Computed values

Q: What does DD-r2SCAN give for the C-H pair (C_O–H_i) in monoclinic hafnium oxide (#14) (on the O site with 3 Hf neighbours at a mean 2.08 Å, net spin 0 μB at charge +3 and 1 μB at charge +2, in a metastable form at charge +2) (remark: it has rearranged away from the named sites; one charge is never the lowest (negative U); such values missed their lab check)?
A: The E(q = +3, Req of q = +2) − E(q = +3, Req of q = +3) is 1.28 eV, the dimensionless Huang–Rhys coupling constant S for the defect relaxing in charge state +3 from its charge +2 geometry is 42, the effective vibrational energy ħΩ of the charge +3 state along the +3/+2 configuration coordinate is 25 meV, the E(q = +2, Req of q = +3) − E(q = +2, Req of q = +2) is 1.06 eV, the dimensionless Huang–Rhys coupling constant S for the defect relaxing in charge state +2 from its charge +3 geometry is 33 and the effective vibrational energy ħΩ of the charge +2 state along the +3/+2 configuration coordinate is 26 meV.

Task: estimate the DD-r2SCAN result for an As substitutional on Ga in wurtzite gallium nitride (#186) (net spin 0 μB at charge +2 and 1 μB at charge +1) (remark: one charge is never the lowest (negative U); such values missed their lab check).
Answer: E(q = +2, Req of q = +1) − E(q = +2, Req of q = +2) 1.66 eV, dimensionless Huang–Rhys coupling constant S for the defect relaxing in charge state +2 from its charge +1 geometry 25, effective vibrational energy ħΩ of the charge +2 state along the +2/+1 configuration coordinate 64 meV, effective vibrational energy ħΩ of the charge +1 state along the +2/+1 configuration coordinate 41 meV and FWHM at 0 K of the luminescence from hole capture by a centre of charge +1 0.65 eV

Q: What does DD-r2SCAN give for a P vacancy defect in ZB indium phosphide (net spin 0 μB at charge +1 and 1 μB at charge 0) (remark: one charge is never the lowest (negative U); such values missed their lab check)?
A: The E(q = +1, Req of q = 0) − E(q = +1, Req of q = +1) is 0.35 eV, the dimensionless Huang–Rhys coupling constant S for the defect relaxing in charge state +1 from its charge 0 geometry is 40, the effective vibrational energy ħΩ of the charge +1 state along the +1/0 configuration coordinate is 8 meV, the E(q = 0, Req of q = +1) − E(q = 0, Req of q = 0) is 0.48 eV, the dimensionless Huang–Rhys coupling constant S for the defect relaxing in charge state 0 from its charge +1 geometry is 48 and the effective vibrational energy ħΩ of the charge 0 state along the +1/0 configuration coordinate is 10 meV.

Q: What does HSE06 hybrid DFT give for the Na interstitial in α-quartz silica (net spin 1 μB at charge 0 and 0 μB at charge -1, in a metastable form at charge 0) (remark: one charge is never the lowest (negative U); such values missed their lab check)?
A: The E(q = 0, Req of q = -1) − E(q = 0, Req of q = 0) is 2.71 eV, the dimensionless Huang–Rhys coupling constant S for the defect relaxing in charge state 0 from its charge -1 geometry is 110, the effective vibrational energy ħΩ of the charge 0 state along the 0/-1 configuration coordinate is 21 meV, the E(q = -1, Req of q = 0) − E(q = -1, Req of q = -1) is 2.37 eV, the dimensionless Huang–Rhys coupling constant S for the defect relaxing in charge state -1 from its charge 0 geometry is 74 and the effective vibrational energy ħΩ of the charge -1 state along the 0/-1 configuration coordinate is 28 meV.

Task: estimate the HISS result for a Zn-on-Ga antisite in IGZO (InGaZnO4) (#10) (with its cations ordered, net spin 2 μB at charge +1 and 1 μB at charge 0, in a metastable form at charge +1) (remark: from an extrapolated curve; such values missed their lab check).
Answer: E(q = +1, Req of q = 0) − E(q = +1, Req of q = +1) 1.02 eV and dimensionless Huang–Rhys coupling constant S for the defect relaxing in charge state +1 from its charge 0 geometry 34

Task: estimate the r2SCAN meta-GGA result for a S substitutional on O in monoclinic zirconia (#14) (on the O site with 3 Zr neighbours at a mean 2.09 Å, net spin 0 μB at charge +6 and 1 μB at charge +5, in a metastable form at charge +6) (remark: it has rearranged away from the named sites; one charge is never the lowest (negative U); an unsure charge correction; such values missed their lab check).
Answer: E(q = +5, Req of q = +6) − E(q = +5, Req of q = +5) 2.26 eV

Q: What does r2SCAN+rVV10 with HSE06 band edges give for the Ni interstitial in hexagonal cadmium selenide (remark: a lower state may be missing; a charge may not be stable; unreliable, as a larger cell changes the relaxation energy greatly)?
A: The relaxation energy E_rel (electron capture, initial charge +2) is 0.27 eV.

Q: What does DD-r2SCAN give for an As substitutional on N in β-silicon nitride (on the N site with 3 Si neighbours at a mean 1.73 Å, net spin 1 μB at charge +1 and 0 μB at charge 0, in a metastable form at charge 0) (remark: one charge is never the lowest (negative U); such values missed their lab check)?
A: The E(q = +1, Req of q = 0) − E(q = +1, Req of q = +1) is 0.78 eV, the dimensionless Huang–Rhys coupling constant S for the defect relaxing in charge state +1 from its charge 0 geometry is 10, the effective vibrational energy ħΩ of the charge +1 state along the +1/0 configuration coordinate is 67 meV, the E(q = 0, Req of q = +1) − E(q = 0, Req of q = 0) is 0.83 eV, the dimensionless Huang–Rhys coupling constant S for the defect relaxing in charge state 0 from its charge +1 geometry is 11 and the effective vibrational energy ħΩ of the charge 0 state along the +1/0 configuration coordinate is 69 meV.

Q: What does DD-r2SCAN give for the Y-vacancy pair (Y_Al–Vac_Al) in w-aluminum nitride (net spin 2 μB at charge -1 and 1 μB at charge -2, in a metastable form at charge -1) (remark: such values missed their lab check)?
A: The E(q = -1, Req of q = -2) − E(q = -1, Req of q = -1) is 0.78 eV, the dimensionless Huang–Rhys coupling constant S for the defect relaxing in charge state -1 from its charge -2 geometry is 14, the effective vibrational energy ħΩ of the charge -1 state along the -1/-2 configuration coordinate is 46 meV, the E(q = -2, Req of q = -1) − E(q = -2, Req of q = -2) is 0.87 eV, the dimensionless Huang–Rhys coupling constant S for the defect relaxing in charge state -2 from its charge -1 geometry is 15 and the effective vibrational energy ħΩ of the charge -2 state along the -1/-2 configuration coordinate is 49 meV.

Task: estimate the HISS result for the Pt-Na pair (Pt_Si–Na_i) in diamond cubic silicon (net spin 0 μB at charge +1 and 1 μB at charge 0) (remark: the spin is unsure; such values missed their lab check).
Answer: E(q = +1, Req of q = 0) − E(q = +1, Req of q = +1) 0.18 eV, dimensionless Huang–Rhys coupling constant S for the defect relaxing in charge state +1 from its charge 0 geometry 10, effective vibrational energy ħΩ of the charge +1 state along the +1/0 configuration coordinate 17 meV, E(q = 0, Req of q = +1) − E(q = 0, Req of q = 0) 0.17 eV, dimensionless Huang–Rhys coupling constant S for the defect relaxing in charge state 0 from its charge +1 geometry 14 and effective vibrational energy ħΩ of the charge 0 state along the +1/0 configuration coordinate 12 meV

Q: What does HISS give for the Co interstitial in 4H-silicon carbide (#186) (net spin 2 μB at charge +1 and 1 μB at charge 0, in a metastable form at charge 0) (remark: one charge is never the lowest (negative U); a lower electronic state was found; such values missed their lab check)?
A: The E(q = +1, Req of q = 0) − E(q = +1, Req of q = +1) is 1.23 eV and the E(q = 0, Req of q = +1) − E(q = 0, Req of q = 0) is 0.99 eV.

Task: estimate the HSE06 hybrid DFT result for interstitial vanadium (V, which isn't a vacancy) in diamond-cubic Ge (Fd-3m) (net spin 3 μB at charge +2 and 4 μB at charge +1) (remark: such values missed their lab check).
Answer: E(q = +2, Req of q = +1) − E(q = +2, Req of q = +2) 0.02 eV, dimensionless Huang–Rhys coupling constant S for the defect relaxing in charge state +2 from its charge +1 geometry 0.97, effective vibrational energy ħΩ of the charge +2 state along the +2/+1 configuration coordinate 17 meV, E(q = +1, Req of q = +2) − E(q = +1, Req of q = +1) 0.02 eV, dimensionless Huang–Rhys coupling constant S for the defect relaxing in charge state +1 from its charge +2 geometry 0.96 and effective vibrational energy ħΩ of the charge +1 state along the +2/+1 configuration coordinate 17 meV